First-principles data

- ordered Si0.5Sn0.5 (P3m1), (10-10) in-plane biaxial strain of -1.2%: OFR2 density of states within about 0.2 eV of the Fermi energy 0.178 states/eV per atom
- YPd2Al (P63/mmc), under +2.25% shear between [11-20] and [1-100]: vdW-DF-cx density of states within about 0.2 eV of the Fermi energy 0.548 states/eV per atom, elastic strain energy 1.118 meV atom⁻¹, shear stress σs 0.878 GPa
- MgScIrNi (F-43m): GGA-PBEsol density of states within about 0.2 eV of the Fermi energy 0.366 states/eV per atom, avg. Fermi velocity vF 4.228 10⁵ m/s, shear modulus (VRH average) 49.38 GPa, Young's modulus (Voigt–Reuss–Hill average) 132.4 GPa, C11 170.3 GPa, C12 122.4 GPa
- Ta3W2Ti (P4/mmm): DFT-LDA density of states within about 0.2 eV of the Fermi energy 1.165 states/eV per atom
- YMo2B6 (P6/mmm): OFR2 density of states within about 0.2 eV of the Fermi energy 0.475 states/eV per atom
- TiW2NbSi4 (Pmm2): MS1 density of states within about 0.2 eV of the Fermi energy 0.447 states/eV per atom
- TiCoAl (I4mm), -1% uniaxial deformation along [001]: MS1 density of states within about 0.2 eV of the Fermi energy 0.954 states/eV per atom, avg. Fermi velocity vF 2.093 10⁵ m/s, elastic strain energy 0.391 meV atom⁻¹, longitudinal stress in uniaxial tension (+) or compression (−) -0.898 GPa
- Pd2ZnAl (P4/mmm), lattice parameters set to Pd2AuAl values: DFT-LDA density of states within about 0.2 eV of the Fermi energy 0.414 states/eV per atom, avg. Fermi velocity vF 6.884 10⁵ m/s
- BiInSb2Te6 (Imm2): rVV10 density of states within about 0.2 eV of the Fermi energy 0.469 states/eV per atom
- Mg4IrAuIn2 (P-6m2): optB88-vdW density of states within about 0.2 eV of the Fermi energy 0.368 states/eV per atom
- LaCo (R-3m): optB88-vdW density of states within about 0.2 eV of the Fermi energy 1.606 states/eV per atom, avg. Fermi velocity vF 1.631 10⁵ m/s
- Ca2RhZn3 (R-3m): rVV10 density of states within about 0.2 eV of the Fermi energy 0.663 states/eV per atom